First-principles data

rev-vdW-DF2//r2SCAN+rVV10 run on bare Si0.5Ge0.5(100), with buckled dimers (p(2×2)), etch step CCl4(g) → CCl2 (near the surface, with no covalent bond to it) + Cl (on 1 Ge) + Cl (on 1 Si) (CCl4 breaking its C-Cl bond), 1.22 nm² cell (remark: not checked against measurements; one random arrangement of the alloy) finished: E_product,min − E_reactants for the same dissociation, product bonding not necessarily as written = -3.26 eV